Rh2CoBi [I4/mmm], uud state by HSE12s → calculated band gap 0.00 eV
C18H12N2S2 [P-1] by rVV10 → calculated band gap 0.39 eV
ZnGa2S2TeSe [P1], +1.6% strain applied along the [001] axis by HSE06 → calculated band gap 2.51 eV
C6H6Se4 [P21], pressurized to 1 GPa by DD-r2SCANH+SOC → calculated band gap 2.05 eV
ZrTi5Sn2O [Cm] by HSE06 → calculated band gap 0.00 eV
RuCoNiAl3 [P3m1] by PBEsol → calculated band gap 0.00 eV
ordered Ga0.625Al0.375Te0.375Se0.625 [P3m1], applied [11-20]–[1-100] shear of +3.6% by PBEsol+D3(BJ) → calculated band gap 0.28 eV
CuClI [P21/m] by rev-vdW-DF2 → calculated band gap 0.00 eV
Sc3Au2Ga [P4/mmm] by HSE12s → calculated band gap 0.00 eV
ordered Cd0.2Hg0.4Zn0.4S [C2221] by HSE06 → calculated band gap 1.50 eV
coesite (SiO2), +0.8% (010) biaxial strain by LDA → calculated band gap 5.65 eV; vs measured: unstrained SiO2 (phase not stated): band gap 8.95 eV
SmMn2Ge2 [I4/mmm] by PBEsol → calculated band gap 0.00 eV
Cr2OSBr2 [Pmmn] by PBE0 → calculated band gap 2.98 eV
Rb2Al2PbSn [P4mm] by HSE06 → calculated band gap 0.00 eV
Ti4CoGa3 [Pmm2], on the lattice of Zr4CoGa3 by r²SCAN → calculated band gap 0.00 eV
Mg3CdPbSeTe4 [Cm] by evGW0@r2SCAN → calculated band gap 2.47 eV
AgAlTe2 [I-42d], +3% biaxial strain in the (100) plane by r2SCAN-L → calculated band gap 1.43 eV; vs measured: unstrained AgAlTe2 (chalcopyrite, I-42d): band gap 2.2 eV
NiAs-type TiS by PBEsol+DMFT → calculated band gap 0.00 eV
CuCr2SnO6 [R3] by TPSS → calculated band gap 0.00 eV
Ti5CrSn2O [Cm] by PBEsol+DMFT → calculated band gap 0.00 eV
La4N2O3 [C2/m], +2.4% (001) biaxial strain by HSE06 → calculated band gap 2.77 eV
Cr2AuSe4 [Fd-3m], noncoplanar tetrahedral spin state by LDA → calculated band gap 0.00 eV
ZrTaReMoS8 [Pmm2] by HSE12s → calculated band gap 0.00 eV
Sr2PbO2S2 [C2/m] by HSE06 → calculated band gap 2.18 eV
Ge2H4O2SSe [Pc] by mBEEF → calculated band gap 2.67 eV
ScAlCl6, freestanding sheet, strained +1.5% along both in-plane axes by r²SCAN → calculated band gap 4.31 eV
Mo4SnSTe9 [Cm] by HSE06 → calculated band gap 0.00 eV
La2FeRhGe4 [Amm2] by PBEsol → calculated band gap 0.00 eV
ordered Cd0.2Hg0.6Mg0.2Te [R3m], pressurized to 1.5 GPa by HSE06 → calculated band gap 0.63 eV
stannite Cu2HgSnTe4, +2.4% uniaxial deformation along [001], cell otherwise fixed by HSE06 → calculated band gap 0.29 eV
C12H18Cd2Cl4N6Te2 [P-1] by B3PW91 → calculated band gap 3.20 eV
Cu7Sn3 [C2/m], -1.5% uniaxial strain along [001] by LDA → calculated band gap 0.00 eV